{"compound": "amorphous InZnO_x (In/Zn = 1/1)", "system": "Zn atom (bonded to 5 O at 1.95 to 2.27 Å), non-defective cell, melt-quench realization 3", "method": "r2SCAN with semicore states", "remark": "such values missed their lab check; a learned potential made the glass; the sign means little, as η is near 1", "quadrupole coupling C_Q of ⁶⁷Zn [MHz]": 19.4}
{"compound": "gas-phase ion-pair dissociation e⁻ + SiHBrI → SiBrI⁺ + H⁻ + e⁻", "method": "r2SCAN-D4//ωB97X-D3(BJ)", "remark": "not checked against measurements", "thermochemical threshold energy at 0 K [eV]": 10.28}
{"compound": "zinc-blende InP", "space_group": "F-43m", "system": "Sn on P's site", "method": "r2SCAN+rVV10", "remark": "this charge state isn't settled", "distance from the Sn atom to its nearest neighbour, In (charge +1) [Å]": 2.70, "displacement of the Sn atom from the lattice site (charge +1) [Å]": 0.03}
{"compound": "a-SiO2 with an OH site density of 4.1 sites/nm²", "system": "reaction O-H* + Mo(NtBu)2(NMe2)2 → O-Mo(NtBu)2(NMe2)* + HNMe2 (Mo(NtBu)2(NMe2)2 = bis(tert-butylimido)bis(dimethylamido)molybdenum) at a full inhibitor layer of trimethoxy(propyl)silane (bound by Si(nPr)(OMe)3 + H* → SiC5H13O2* + CH4O; 2.8 per nm²), less one molecule per cell,, supercell area 1.45 nm², p_gas = 10 Pa", "method": "transition-state theory on r2SCAN+rVV10", "remark": "not checked against measurements; one patch of a glass that a learned potential made; the slab has a lower form; with estimated vibrations", "log10 of the rate constant of desorption of the gaseous product in s⁻¹ (250 °C)": 9.9, "log10 of the reaction probability per collision (250 °C)": -9.0}
{"compound": "amorphous indium zinc oxide (In:Zn = 5:1 in atomic ratio) with interstitial hydrogen", "system": "mean across sites", "method": "DD-PBE0", "remark": "a learned potential made the glass; leaves out levels buried in the valence band, so may be too shallow", "filled Kohn-Sham level of H relative to the conduction band minimum (charge -1) [eV]": -2.11}
{"compound": "CF2 adsorbed on silicon (100)-(2×1) terminated with one Cl per dimer atom", "system": "intact molecule, surface coverage 0.85 nm^-2", "method": "ωB97M-V//r2SCAN+rVV10", "remark": "not checked against measurements; at best metastable, as a reacted form is lower in r2SCAN+rVV10", "adsorption energy (negative if bound) [eV]": -0.12}
{"compound": "slab model of the orthorhombic Pca21 HfO2 (001) surface (free-standing, 6 cation layers)", "system": "polar axis c, 1×2 cell, with 2 × (OH⁻ added on the positive face and H⁺ added on the negative face), doped with 1 N for O and 1 F for O per 52 Å² cell, dopants in the outermost cation layer at the polarization's positive face", "method": "LDA on r2SCAN+rVV10 geometries", "remark": "the same calculation in r2SCAN+rVV10 missed its lab check; includes a lasting rearrangement of the host", "segregation energy from the film's middle (negative if favorable) [eV per N]": -1.075}
{"compound": "a-Si3N4 with an areal density of 4.3 per nm² for NH2 and 4.3 per nm² for NH", "system": "reaction Mo(cht)(CO)3 → Mo(cht)(CO)2* + CO (Mo(cht)(CO)3 = tricarbonyl(cycloheptatriene)molybdenum) at a full inhibitor layer of acetic acid (bound by AcOH + NH2* → C2H3O2* + NH3; 4.3 per nm²), less one molecule per cell,, 1.16 nm² supercell", "method": "r2SCAN+rVV10", "remark": "not checked against measurements; its edge-sharing tetrahedra may be unusually reactive; one patch of a glass that a learned potential made; the slab has a lower form", "transition-state energy (relative to the separated reactants) [eV]": 0.81, "activation barrier (from the adsorbed state) [eV]": 1.67, "shift of the transition-state energy by the inhibitor (inhibited less uninhibited surface, each at its best site) [eV]": 0.24, "reaction energy (from the separated reactants to the adsorbed products) [eV]": 0.67, "reaction energy (from the separated reactants to the separated products) [eV]": 0.88}
{"compound": "gas-phase dissociation AlMe3(C2H4) → AlMe3 + C2H4", "method": "r2SCAN-D4//ωB97X-D3(BJ)", "remark": "not checked against measurements", "bond dissociation energy at 0 K [eV]": 0.33}
{"compound": "acid dissociation [Mg(H2O)6]²⁺ ⇌ [Mg(OH)(H2O)5]⁺ + H⁺ in water", "method": "r2SCAN-D4/SMD//B3LYP-D4 with 12 explicit outer waters", "remark": "the same calculation in ωB97M-V/SMD missed its lab check; the method's mean absolute error on like measurements is 2.6 log units", "pKa at 25 °C": 6.5}
{"compound": "a-Al2O3 with an OH site density of 7.2 sites/nm²", "system": "reaction O-H* + MoCl5 → O-MoCl4* + HCl at a full inhibitor layer of butyl(dimethylamino)dimethylsilane (bound by SiMe2(nBu)(NMe2) + H* → SiC6H15* + C2H7N; 2.7 per nm²), less one molecule per cell,, supercell area 1.11 nm², p_gas = 10 Pa", "method": "transition-state theory on r2SCAN+rVV10", "remark": "not checked against measurements; an unconfirmed saddle; one patch of a glass that a learned potential made; the reference layer relaxed to a lower form; the slab has a lower form; with estimated vibrations", "Arrhenius activation energy of the reaction from the adsorbed state (400 °C) [eV]": 1.11, "log10 of the prefactor of the reaction from the adsorbed state in s⁻¹ (400 °C)": 13.2, "log10 of the rate constant of the reaction from the adsorbed state in s⁻¹ (400 °C)": 4.9, "log10 of the reaction probability per collision (400 °C)": -4.5}
{"compound": "gas-phase reaction Ti2Br8 → 2 TiBr4", "method": "rev-vdW-DF2//PBE0-D3(BJ)", "remark": "not checked against measurements", "dissociation enthalpy at 298 K [kJ/mol]": 7.1}
{"compound": "I atom transfer from adsorbed AlI2 to the Al-terminated Al3Ta(110) surface, leaving AlI*", "method": "r2SCAN+rVV10//rev-vdW-DF2", "remark": "this method puts whole depositions too far uphill; the surface itself rearranges", "reaction energy (each species adsorbed separately) [eV]": 0.52}
{"compound": "L12 ZrAl3", "method": "RPBE + Boltzmann transport with electron-phonon scattering", "remark": "the same calculation in r2SCAN missed its lab check on Hall coefficients for a constant mean free path", "ordinary weak-field Hall coefficient at 295 K (negative if electron-like) [×10⁻¹⁰ m³/C]": -1.46, "phonon-limited Hall mobility at 295 K [cm²/(V s)]": 14}
{"compound": "anatase TiO2", "system": "Bi_{Ti} center, charge +1, atom: Ti with 6 O at 1.92 to 2.00 Å, 4.9 Å from the defect", "method": "HSE06 ΔSCF on r2SCAN geometries", "remark": "such values missed their lab check, which had only other elements", "core-level Ti 2p binding-energy shift (relative to the perfect crystal) [eV]": 0.09}
{"compound": "2L MoSe2 (3R, AbA/BcB)", "system": "P_⊥ = 8 GPa, sites bottom → top, anions uppercase", "method": "HSE06 on r2SCAN+rVV10 geometries", "remark": "not checked against measurements", "splitting of the top two valence bands at K [meV]": 151, "mean electrostatic potential at the upper layer's atoms minus the lower's [mV]": -121.6}
{"compound": "the Σ9 (221)[1-10] symmetric tilt grain boundary in diamond-cubic Ge", "method": "HSE", "remark": "from thin grains and few k-points, so it can be tenths of an eV off", "computed band gap [eV]": 1.05, "highest occupied level relative to the bulk valence band maximum [eV]": -0.10, "lowest empty level relative to the bulk conduction band minimum [eV]": 0.23}
{"compound": "As DB [one Al, one Ga, one In back-bonded] near the Al2O3/As-terminated In0.5Ga0.5As(001) interface", "system": "0.8 Å deep in In0.5Ga0.5As, measured from interface 2, its As-terminated (001) bottom face adjoining Al2O3", "method": "HSE", "remark": "one site in one model; the defect moves or rebonds away from this site; this method failed its lab check on Si and SiC", "transition level above valence band of In0.5Ga0.5As (+1/-1) [eV]": 0.44, "transition level below conduction band of In0.5Ga0.5As (+1/-1) [eV]": 0.08, "transition level above valence band of amorphous Al2O3 (+1/-1) [eV]": 4.02, "transition level below conduction band of amorphous Al2O3 (+1/-1) [eV]": 1.42}
{"compound": "adsorbate-free Ru (0001) facet", "system": "Cl atom (bonded to Si, and to Ru of the surface) of intact adsorbed SiCl2, θ = 0.99 nm⁻²", "method": "r2SCAN on r2SCAN+rVV10 geometries", "remark": "at best metastable, as a reacted form is lower", "Bader charge of Cl (ground state) [e]": -0.66, "Bader charge of Cl (with the core hole, counting its charge) [e]": -0.08, "adsorbate's gain of Bader electrons with the core hole (which overstates the charge transfer)": 0.72}
{"compound": "the gas-phase dissociative ionization e⁻ + SiH2(SMe) → SiH(SMe) + H⁺ + 2 e⁻", "method": "CCSD(T)//ωB97X-D3(BJ)", "remark": "not checked against measurements", "thermochemical threshold energy at 0 K [eV]": 15.82}
{"compound": "amorphous In-Ga-Zn oxide (In:Ga:Zn = 1:1:2)", "system": "Zn atom (bonded to 4 O; 3.92 Å from the defect) at an O vacancy holding one H (charge +1; as H on metal; the missing O was bonded to 1 In, 1 Ga and 1 Zn; nearest metals Ga at 1.6 Å, In at 2.1 Å, Zn at 2.4 Å, Zn at 3.2 Å and Zn at 3.3 Å)", "method": "HSE06 on r2SCAN geometries", "remark": "such values missed their lab check; a learned potential made the glass; the sign means little, as η is near 1", "quadrupole coupling C_Q of ⁶⁷Zn [MHz]": -10.9}
{"compound": "fluorinated β-Ga2O3(010), with 11.6 F per nm²", "system": "reaction Ga* + F* + H2O(g) → Ga(OH)* + HF(g) at a top Ga atom (originally bonded to 3 F and 2 O), 1.37 nm² cell", "method": "RPBE//r2SCAN+rVV10", "remark": "not checked against measurements; the surface is metastable, as it has a lower form", "reaction energy of the ligand's uptake [eV]": -0.03}
{"compound": "Si32P4O74 supercell representing PSG with Si/P = 8", "system": "one Ar atom, at the bottleneck of one simulation cell, within a ring of 11 Si, 1 P and 12 O, centered 2.11 Å from the nearest atom of the unperturbed glass, shortest contact Ar···O 2.59 Å", "method": "transition-state theory on r2SCAN+rVV10", "remark": "not checked against measurements; the glass is a bond-switching model; uncertain by an order of magnitude or more; a real film may be far more permeable", "log10 of the permeability in mol/(m s Pa) (that cell's, dilute gas, 25 °C)": -31.3, "log10 of the permeability in mol/(m s Pa) (that cell's, dilute gas, 200 °C)": -24.9, "log10 of the permeability in mol/(m s Pa) (that cell's, dilute gas, 400 °C)": -21.7, "log10 of the permeability in mol/(m s Pa) (that cell's, dilute gas, 900 °C)": -18.4}
{"compound": "amorphous-phase Si2N2O", "system": "reaction Si-O + H2O → Si-OH + H-O of one molecule with one Si-O bond, site selected for a low-energy activated complex, Si–O distance 1.63 Å, first shell of 3 O and 1 N for the attacked Si and 2 Si for the leaving O, Si–O–Si = 122°", "method": "r2SCAN+rVV10", "remark": "a learned potential made the glass; the attacked bond doesn't fully break", "zero-point correction to the transition-state energy (relative to the free gas and the empty glass) [eV]": 0.00, "zero-point correction to the reaction energy (from the free gas and the empty glass) [eV]": 0.13}
{"compound": "non-crystalline In–Ga–Zn oxide with [In]:[Ga]:[Zn] = 1:1:4", "system": "Ga atom (with a share of the trapped electrons; neighbours O at 1.81, 1.87 and 1.88 Å; nearest metal Ga at 2.71 Å; 1.64 Å from the defect) at an O vacancy (charge 0; the missing O was bonded to 2 Ga and 1 Zn; nearest metals Ga at 1.4 Å, Ga at 1.6 Å, Zn at 1.7 Å, Ga at 3.1 Å and Ga at 3.5 Å)", "method": "HSE06 on r2SCAN geometries", "remark": "such values missed their lab check; a learned potential made the glass; the sign means little, as η is near 1", "quadrupole coupling C_Q of ⁷¹Ga [MHz]": -9.9, "field-gradient asymmetry η": 0.93}
{"compound": "NiSi", "space_group": "Pnma", "system": "free-standing 1.84 nm thick (010) film, 11 atomic layers, with 3.5 O atoms/nm² adsorbed in an ordered layer on the top face, 300 K, current along [100]", "method": "r²SCAN", "remark": "not checked against measurements", "ballistic conductance per width [G₀/nm]": 11.3, "ballistic conductance per cross-sectional area [×10¹⁵ S/m²]": 0.476, "ratio to the bulk's ballistic conductance per area": 0.736, "ratio to the bulk's conductivity (at the same constant relaxation time)": 0.540, "ratio to the clean film's ballistic conductance (along the same crystal direction)": 0.780}
{"compound": "HfRhGe", "space_group": "Pnma", "system": "r2SCAN structure, axes b < a < c", "method": "PBEsol + Boltzmann transport with a constant mean free path", "remark": "the same calculation in r2SCAN missed its lab check", "apparent carrier density from the size of the mean Hall coefficient at 295 K [×10²² cm⁻³]": 7.25, "Hall mobility at 295 K per nm of mean free path [cm²/(V s)]": 0.522}
{"compound": "gaseous GeCl3(NC4H8)⁺", "system": "doublet, cation of: trichloro(pyrrolidino)germane", "method": "ωB97X-D3(BJ)", "zero-point energy [eV]": 3.360}
{"compound": "Cl on O's site in amorphous In-Ga oxide (In:Ga = 1:5)", "system": "at an O site originally bonded to Ga at 1.91 Å, Ga at 2.06 Å, Ga at 2.07 Å, In at 2.33 Å", "method": "HISS", "remark": "a learned potential made the glass; not checked against measurements; one site in one model; includes a lasting rearrangement of the glass", "reaction energy of filling the O vacancy (negative if favourable) (from ½Cl2, charge 0 when empty and +1 when filled, Fermi level at the conduction band minimum) [eV]": -1.58, "reaction energy of filling the O vacancy (negative if favourable) (from ½Cl2, charge +2 when empty and +1 when filled, Fermi level at the conduction band minimum) [eV]": -2.71}
{"compound": "the second transition state in the aqueous cleavage of the Si-O bond of Si(OSiH3)2(CH3)-OSiH3 (a cluster model of a low-k organosilicate) by water (helped by ethylenediamine)", "system": "3 further explicit waters, etchant at 1 mol/L, associative path; at this point: Si-O breaks", "method": "B3LYP-D4/C-PCM", "Si-O distance (bond to the leaving group) [Å]": 2.332, "magnitude of the imaginary frequency [cm-1]": 121}
{"compound": "amorphous Ga-Zn oxide (Ga:Zn = 2:1)", "system": "O atom (bonded to 1 Ga and 2 Zn; 3.12 Å from the defect) at interstitial H (charge +1; as a hydroxyl; nearest metals Ga at 2.4 Å, Zn at 2.5 Å, Zn at 2.5 Å, Ga at 2.7 Å and Ga at 2.8 Å)", "method": "r²SCAN", "remark": "not checked against measurements; a learned potential made the glass; without the cell's charged background, about 0.2 eV higher per unit of positive charge; with the core hole its sign may differ", "initial-state O 1s binding-energy shift (relative to its element's mean in the defect-free film) [eV]": -0.35, "initial-state O 1s binding-energy shift (relative to the same atom without the defect) [eV]": 0.09}
{"compound": "one Na atom on free-standing monolayer 1H-WSe2 with two Se vacancies, one in each face and as close as they can be", "system": "where it lands", "method": "r2SCAN+rVV10", "remark": "this method missed its lab check", "distance from the sheet's mid-plane [Å]": 2.85}